Simulation summary

Compound & System & Method & Remark & Core-level O 1s binding energy (from the vacuum level of the adsorbate-free surface, calibrated to one measured line) [eV] & Core-level O 1s binding-energy shift (relative to the substrate's own line) [eV] & Initial-state part of the O 1s shift (relative to the substrate's own line) [eV] & Final-state (screening) part of the O 1s shift (relative to the substrate's own line) [eV] \\
\hline
amorphous SiO₂ surface with OH at an areal density of 4.1 nm⁻² & surface O atom (bonded to Si, and to Si of the adsorbate; 0.4 Å below the adsorbate-free surface's top heavy atom) beside the adsorbed product of the step O-H* + SiH(NMe2)3 → O-SiH(NMe2)2* + HNMe2, coverage 0.69 per nm² & r2SCAN ΔSCF on r2SCAN+rVV10 geometries & its lab check passed, but had no case like this; one small patch, and a learned potential made the glass; the surface is metastable, as it has a lower form; the product may have lower forms & 538.03 & -0.18 & -0.17 & -0.01 \\